First-principles data

With r²SCAN, we obtain for cobalt disilicide (CoSi2) (Fm-3m, cubic) (C1 (fluorite) structure, fully relaxed tensile deformation in the [111] direction) a distance between the Si-Si neighbours that the load stretches most (at 0% tensile strain) of 2.656 Å, a distance between the Si-Si neighbours that the load stretches most (at 1% tensile strain) of 2.675 Å, a distance between the Si-Si neighbours that the load stretches most (at 2.5% tensile strain) of 2.703 Å, a distance between the Si-Si neighbours that the load stretches most (at 5% tensile strain) of 2.754 Å, a distance between the Si-Si neighbours that the load stretches most (at 7.5% tensile strain) of 2.816 Å and a distance between the Si-Si neighbours that the load stretches most (at 8.8% tensile strain) of 2.848 Å.